{"formula": "CaPt12B6", "sg": "R-3m", "xc": "r²SCAN", "colour CIELAB (L*)": 77, "colour CIELAB (a*)": 0.00, "colour CIELAB (b*)": 3, "colour CIELAB (C*)": 3}
{"formula": "CuIr₆Ti₅", "sg": "No. 71", "xc": "r²SCAN", "colour CIELAB (L*)": 79, "colour CIELAB (a*)": 1, "colour CIELAB (b*)": -1, "colour CIELAB (C*)": 1}
{"formula": "Pt₂Rh₃W₃", "sg": "No. 47", "xc": "r²SCAN", "colour CIELAB (L*)": 85, "colour CIELAB (a*)": 0.00, "colour CIELAB (b*)": 2, "colour CIELAB (C*)": 2}
{"formula": "La6Cu5Ga", "sg": "Cmmm", "xc": "r²SCAN", "colour CIELAB (L*)": 79, "colour CIELAB (a*)": -1, "colour CIELAB (b*)": 2, "colour CIELAB (C*)": 3}
{"formula": "Ir₃Ru₃Nb₂", "sg": "No. 47", "xc": "r²SCAN", "colour CIELAB (L*)": 82, "colour CIELAB (a*)": 0.00, "colour CIELAB (b*)": -6, "colour CIELAB (C*)": 6}
{"formula": "GeP3", "sg": "Pmm2", "xc": "r²SCAN", "colour CIELAB (L*)": 82, "colour CIELAB (a*)": -1, "colour CIELAB (b*)": 0.00, "colour CIELAB (C*)": 1}
{"formula": "LaCa₃Se₄", "sg": "No. 139", "xc": "r2SCAN+rVV10", "colour CIELAB (L*)": 37, "colour CIELAB (a*)": 1, "colour CIELAB (b*)": -13, "colour CIELAB (C*)": 13}
{"formula": "Ca3Ni2Ga4", "sg": "C2/m", "xc": "r²SCAN", "colour CIELAB (L*)": 82, "colour CIELAB (a*)": 0.00, "colour CIELAB (b*)": 9, "colour CIELAB (C*)": 9}